LaCu4Si3 (P4/mmm) | r2SCAN | K_0: 117 GPa
Ag2S3 (Fdd2, #43) | HSE06 | calculated direct band gap: 2.23 eV | calculated density: 4.04 g/cm3 | energy relative to competing phases: 59 meV/atom